r²SCAN run on CaNbVO6 (Cm), +1.5% shear, axes [010] and [100] finished: average nearest-neighbor distance = 1.854 Å, shortest Ca–neighbor distance in the first coordination shell = 2.316 Å, largest Ca–ligand distance in the first coordination shell = 2.398 Å
PBE0 run on C26H34N4 (P-1), at 1 GPa finished: calculated lowest direct bandgap = 3.042 eV
M06-SX run on YScAu2Cd2 (P4/mmm), +3% biaxial strain in the (110) plane finished: calculated energy band gap = 0.00 eV
GGA-PBEsol run on Cs2RbHg12As9 (Cmmm) finished: ΔEf = -0.02 eV per atom
GGA-PBEsol run on NbNi2Al5 (I4/mmm) finished: compression modulus = 146 GPa
EAM (force field) run on Co3Pt4Cu5 (P3m1) finished: compression modulus = 163 GPa
HSE06 run on FeCoNi4 (P21/m) finished: magnetic moment = 1.38 μB per atom
SOGGA11 run on Ga3Al2P4As (R3m) finished: me* = 0.30 m₀